First-principles data

1. Ti3ZrHfN5 in Imm2: DFT (LDA) (remark: doubtful: it includes the strain energy of another functional's geometry) alloy formation enthalpy from the Immm parent compounds HfZr4N5 and HfTi4N5 30.52 meV/atom